## bare Ru(0001) versus amorphous SiO2 with 4.1 OH per nm², initial uptake of bis(cyclopentadienyl)ruthenium after the inhibitor trimethoxy(propyl)silane (100 Pa; a full layer wherever it stays), precursor at 10 Pa
transition-state theory on optB88-vdW//r2SCAN+rVV10 (no better than guessing on published processes) results
remark: r2SCAN+rVV10 missed its lab check on sticking probabilities; first steps on ideal surfaces, not a film's selectivity; one patch of a glass that a learned potential made; the slab has a lower form; this approach missed its lab check on selectivity; uptake on Ru(0001) may be too high
log10 of the uptake rate ratio of Ru(0001) to SiO2 at 150 °C: 6.3
log10 of the uptake rate ratio of Ru(0001) to SiO2 at 250 °C: 41.4
log10 of the uptake rate ratio of Ru(0001) to SiO2 at 350 °C: 34.9